First-principles data

Calculations on the initial uptake of tricarbonyl(cycloheptatriene)molybdenum with no inhibitor on clean Mo(110) vs. hydroxylated m-ZrO2(-111) with 4.5 bridging OH/nm² (at 10 Pa precursor) with transition-state theory on r2SCAN+rVV10 (no better than guessing on published processes) (remark: this method missed its lab check on sticking probabilities; first steps on ideal surfaces, not a film's selectivity; the limits are for a further step that takes 1 s or no time; this approach missed its lab check on selectivity; uptake on Mo(110) may be too high) yield a lower limit of log10 of the uptake-rate ratio Mo(110)/ZrO2 at 150 °C of 1.0, a lower limit of log10 of the uptake-rate ratio Mo(110)/ZrO2 at 250 °C of 2.0, a lower limit of log10 of the uptake-rate ratio Mo(110)/ZrO2 at 350 °C of 2.7, an upper bound on log10 of the uptake-rate ratio, Mo(110) to ZrO2, at 150 °C of 11.3, an upper bound on log10 of the uptake-rate ratio, Mo(110) to ZrO2, at 250 °C of 12.7 and an upper bound on log10 of the uptake-rate ratio, Mo(110) to ZrO2, at 350 °C of 13.2.